First-principles data

Task: estimate the HSE06 result for an As atom (bonded to 2 Ga at 2.52 to 2.56 Å, 1 As at 2.57 Å and 1 In at 2.78 Å; 1.8 Å from the defect's centre; 1.4 Å into the In0.5Ga0.5As from the interface) at an As dangling bond (backed by two Ga and one In) with added F (charge 0; 0.3 Å into the amorphous Al2O3 from the interface) in a stack of (110) In0.5Ga0.5As capped with Al2O3 (remark: one small model of the interface; the alloy is an ordered stand-in; the passivant doesn't stay bonded at the defect; the defect has rebonded away from its first site).
Answer: intrinsic-atomic-orbital (IAO) charge of As (ground state) -0.04 e

Q: What does HSE06 give for an As atom (bonded to 1 Mg at 2.48 Å, 2 Ga at 2.48 to 2.54 Å and 1 As at 2.53 Å; bonded to the added Mg; 2.2 Å into the GaAs from the interface) at a Ga dangling bond (backed by two As and one O) with Mg in place of the Ga (charge +2; 0.2 Å into the amorphous Al2O3 from the interface) in a stack of Al2O3 on GaAs(001) (Ga-term.) (remark: one small model of the interface; includes a wider rearrangement of the stack; atoms move off their sites; the defect has rebonded away from its first site)?
A: The intrinsic-atomic-orbital (IAO) charge of As (ground state) is -0.33 e.